| Formula | System | Method | min. d(H–Mo), adsorbate H to surface Mo [angstrom] |
|---|---|---|---|
| SiMe3(NEt2) adsorbed on bare Mo(110) | coverage 0.89 per nm², intact | rev-vdW-DF2 | 2.15 |